aqueous cleavage of the Si-C bond of Si(OH)3-CH=CH2 (a cluster model of a low-k film, as made or after a plasma) by F⁻, 3 additional explicit water molecules, 1 M etchant, associative mechanism / ωB97M-V/C-PCM//B3LYP-D4 (remark: this method missed its lab check) / free energy of activation ΔG_act (25 °C, max. rise from reactants or any prior minimum): 133.7 kJ/mol / log10 of the pseudo-first-order Eyring rate constant per bond in s⁻¹ at 25 °C and 1 mol/L etchant: -10.6
aqueous Ge–H oxidation of GeH3-H with HO2⁻ as the oxidizing agent, oxidation in a single elementary step, 1 molar etchant, 3 more waters included explicitly / DLPNO-CCSD(T)/CBS//B3LYP-D4 plus ωB97M-V/SMD solvation (remark: this method missed its lab check; ωB97M-V's barriers for Ge and SiGe are far above those from measured etch rates) / free energy of activation ΔG_act (25 °C, max. rise from reactants or any prior minimum): 117.4 kJ/mol / log10 of the pseudo-first-order Eyring rate constant per bond in s⁻¹ at 25 °C and 1 mol/L etchant: -7.8
aqueous cleavage of the In-O bond of In(OH)2(H2O)-OZn(OH)(H2O)2 (a cluster model of an oxide of In, Ga, Zn or Sn, such as IGZO or ITO) by HF with H3O⁺, alternative to the lowest reaction path found, bond from metal to entering group formed first, 3 extra explicit waters, c(etchant) = 1 mol/L, etchant fragments already together / r²SCAN-D4/SMD//B3LYP-D4 (remark: this method missed its lab check; the metal has fewer neighbors than in many solids, so may react far more easily than its film; the metal may hold too few waters; ωB97M-V's barriers on metals are below measured ones; forms with a further bridge, which can be much lower, were left out) / free energy of activation ΔG_act (25 °C, max. rise from reactants or any prior minimum): 44.6 kJ/mol
aqueous-phase scission of the silicon–oxygen bond in SiF3-OSiH3 (a molecular model for SiO2) by the NH2O⁻ ion, 3 additional explicit water molecules, 1 M etchant, associative mechanism / LC-ωPBE-D3(BJ)/SMD//B3LYP-D4 (remark: this method missed its lab check) / free energy of activation ΔG_act (25 °C, max. rise from reactants or any prior minimum): 59.2 kJ/mol / log10 of the pseudo-first-order Eyring rate constant per bond in s⁻¹ at 25 °C and 1 mol/L etchant: 2.4